With LDA, we obtain for the (11-20) ferroelectric lithium niobate surface (10.1 Å film) a VBM depth below vacuum of 7.3 eV. Calculations on a free-standing 2D crystal of 2H-tin disulfide (1 layer) with LDA yield a VBM depth below vacuum of 6.9 eV. In experiments on SnS2 (P-3m1), the ionisation energy is 6.44 eV (single crystal, 300 K, slight surface contamination, possible band bending, XPS). With PBEsol, we obtain for a free-standing 2D crystal of AlB2N3 a VBM depth below vacuum of 5.5 eV. Calculations on the (110) surface of alpha-Sn [Fd-3m] (9.4 Å film, hydrogen-capped) with WC yield a VBM depth below vacuum of 4.5 eV. Calculations on the (11-20) surface of CuPt-ordered GaInAs2 [R3m] (8.3 Å film) with optB88-vdW yield a VBM depth below vacuum of 5.1 eV. Calculations on a vanadium-on-chromium substitution in a sheet of GeCrTe3 (16.7% V) with PBE yield a VBM depth below vacuum of 5.0 eV. Calculations on a free-standing 2D crystal of HfZr3S2Se4Te2 with HSEsol yield a VBM depth below vacuum of 5.5 eV. Calculations on the (11-20) surface of wurtzite CuCl [P63mc] (3.7 Å film) with PBE+D3(BJ) yield a VBM depth below vacuum of 4.8 eV. With PBE0@PBE, we obtain for a sheet of Cd4IBr5Cl2 (remark: doubtful) a VBM depth below vacuum of 7.9 eV. Calculations on a free-standing 2D crystal of BN (boron nitride) [#42] (4 layers) with r²SCAN yield a VBM depth below vacuum of 5.9 eV. With LDA, we obtain for a sheet of HfSnS4 [C2/m] (1 layer) a VBM depth below vacuum of 6.7 eV. With HSE06@PBE, we obtain for the (010) Ga2AlN3 surface [#44] (18.9 Å film) a VBM depth below vacuum of 6.8 eV. With HSE06@PBE, we obtain for the (001) surface of ZnWO4 [P2/c] (10.0 Å film) a VBM depth below vacuum of 9.0 eV. Calculations on a free-standing 2D crystal of CdMnCl4 [#10] (1 layer) with HSE06 yield a VBM depth below vacuum of 7.9 eV. With PBE, we obtain for the (10-10) AgLiCl2 surface [#166] (6.5 Å film) a VBM depth below vacuum of 5.9 eV. Calculations on the (11-20) Mg2AsCl surface [#160] (6.5 Å film) with PBEsol yield a VBM depth below vacuum of 4.6 eV.